DFT results

Task: estimate the LAK on r²SCAN geometries result for an O atom (bonded to 2 In and 2 Zn; 2.52 Å from the defect) at interstitial H (charge +1; as a hydroxyl; nearest metals Zn at 2.3 Å, Zn at 2.4 Å, Zn at 2.4 Å, In at 2.5 Å and Ga at 3.0 Å) in amorphous In-Ga-Zn oxide (In:Ga:Zn = 4:2:3) (remark: such values missed their lab check; a learned potential made the glass).
Answer: nuclear quadrupole coupling constant C_Q of ¹⁷O 2.80 MHz

Task: estimate the B3LYP-D4/C-PCM result for the aqueous cleavage of the Sc-N bond of Sc(OH)2(H2O)-NHSc(OH)2(H2O) (a cluster model of ScN) by HCl (3 further explicit waters, etchant at 1 mol/L, its parts already together, a path on which the metal first binds the new group) (remark: this method missed its lab check; the metal has fewer neighbors than in many solids, so may react far more easily than its film; the metal may hold too few waters; ωB97M-V's barriers on metals are below measured ones; forms with a further bridge, which can be much lower, were left out).
Answer: Gibbs free energy increase at 25 °C between the two points that define the ωB97M-V barrier 59.8 kJ/mol